DFT results

compound	system	method	remark	mean optical dielectric constant
monoclinic P21/c Hf$_{0.75}$Zr$_{0.25}$O$_{2}$ doped with 6.25% Ti on the cation sites	σ = 0, single SQS configuration, Hf$_{23}$Zr$_{7}$Ti$_{2}$O$_{64}$	r2SCAN+rVV10	not checked against measurements	4.78
P42/nmc-phase Hf$_{0.5}$Zr$_{0.5}$O$_{2}$ whose cation sites are 12.5% Tm and whose O sites are 3.12% vacant, the vacancies compensating the dopant	σ = 0, single SQS configuration, Hf$_{14}$Zr$_{14}$Tm$_{4}$O$_{62}$	r2SCAN+rVV10	not checked against measurements; the tetragonal cell is distorted, and is tetragonal only on average	4.81
cation–anion co-doped tetragonal Hf$_{0.5}$Zr$_{0.5}$O$_{2}$ (P42/nmc) with Al on 3.12% of cation sites and H on 1.56% of anion sites	σ = 0, single SQS configuration, Zr$_{16}$Hf$_{15}$AlO$_{63}$H	DFT (r2SCAN)	not checked against measurements; the cell is held, and may deform if free	4.86
P21/c monoclinic ZrO$_{2}$ with cation-site Sc (6.25%) and anion-site H (3.12%)	σ = 0, single SQS configuration, Zr$_{30}$Sc$_{2}$O$_{62}$H$_{2}$	r2SCAN+rVV10	not checked against measurements	4.86
polar orthorhombic (Pca21) Hf0.5Zr0.5O2 with Sc on 9.38% of the cation sites and V on 9.38% of the cation sites	stress-free, one quasi-random Hf13Zr13Sc3V3O64 cell	DFT (PBEsol)	not checked against measurements	5.66
monoclinic HfO$_{2}$ (space group P21/c) in which yttrium substitutes for 6.25% of the cations, filling one by one consecutive cation layers normal to b of the polar phase, and 1.56% of the oxygen sites are left empty to compensate	relaxed lattice, Hf$_{30}$Y$_{2}$O$_{63}$ simulation cell	hybrid DFT (HSE06)	not checked against measurements	4.21
monoclinic P21/c Hf$_{0.25}$Zr$_{0.75}$O$_{2}$ doped with 6.25% Si on the cation sites	σ = 0, single SQS configuration, Zr$_{23}$Hf$_{7}$Si$_{2}$O$_{64}$	hybrid DFT (HSE06)	not checked against measurements	4.36
Pca21-phase Hf$_{0.5}$Zr$_{0.5}$O$_{2}$ doped with 6.25% La and 6.25% Gd (cation-site basis) and containing 3.12% compensating O vacancies (O-site basis)	σ = 0, single SQS configuration, Hf$_{14}$Zr$_{14}$La$_{2}$Gd$_{2}$O$_{62}$	hybrid DFT (HSE06)	not checked against measurements	4.44
monoclinic (P21/c) ZrO2 with Al on 12.5% of the cation sites and compensating vacancies on 3.12% of the O sites, with the dopants filling adjacent cation planes in turn, normal to the polar phase's c axis	stress-free, Zr28Al4O62 cell	r2SCAN+rVV10	not checked against measurements; the monoclinic phase is strongly distorted	4.61
P42/nmc-phase HfO$_{2}$ whose cation sites are 6.25% Li and whose O sites are 4.69% vacant, the vacancies compensating the dopant	σ = 0, single SQS configuration, Hf$_{30}$Li$_{2}$O$_{61}$	DFT (r2SCAN)	not checked against measurements; the tetragonal cell is distorted, and is tetragonal only on average	4.54
(Si, Sn)-codoped t-ZrO$_{2}$ (P42/nmc) with dopants on 3.12% and 3.12% of cation sites, respectively	σ = 0, single SQS configuration, Zr$_{30}$SiSnO$_{64}$	r2SCAN+rVV10	not checked against measurements	5.02
Ga/V co-substituted ZrO$_{2}$ (monoclinic, P21/c) with cation fractions of 3.12% and 3.12%, respectively	σ = 0, single SQS configuration, Zr$_{30}$GaVO$_{64}$	hybrid DFT (HSE06)	not checked against measurements	4.56
monoclinic (P21/c) Hf0.5Zr0.5O2 with Gd on 6.25% of the cation sites, Ti on 3.12% of the cation sites and compensating vacancies on 1.56% of the O sites	stress-free, one quasi-random Zr15Hf14Gd2TiO63 cell	r2SCAN+rVV10	not checked against measurements	4.72
cation–anion co-doped tetragonal Hf$_{0.5}$Zr$_{0.5}$O$_{2}$ (P42/nmc) with Y on 6.25% of cation sites and H on 3.12% of anion sites	σ = 0, single SQS configuration, Hf$_{15}$Zr$_{15}$Y$_{2}$O$_{62}$H$_{2}$	hybrid DFT (HSE06)	not checked against measurements	4.58
Ho-substituted polar orthorhombic HfO$_{2}$ with Ho on 6.25% of cation sites and 1.56% of the O sites vacant to compensate it	σ = 0, single SQS configuration, Hf$_{30}$Ho$_{2}$O$_{63}$	DFT (r2SCAN)	not checked against measurements	4.65
Na-doped m-Hf$_{0.5}$Zr$_{0.5}$O$_{2}$ (P21/c), 6.25 cat% Na, with 4.69% compensating O vacancies	σ = 0, single SQS configuration, Hf$_{15}$Zr$_{15}$Na$_{2}$O$_{61}$	DFT (r2SCAN)	not checked against measurements	4.50
(Al, W)-codoped t-HfO$_{2}$ (P42/nmc) with dopants on 6.25% and 3.12% of cation sites, respectively	σ = 0, single SQS configuration, Hf$_{29}$Al$_{2}$WO$_{64}$	hybrid DFT (HSE06)	not checked against measurements; the tetragonal cell is distorted, and is tetragonal only on average	4.34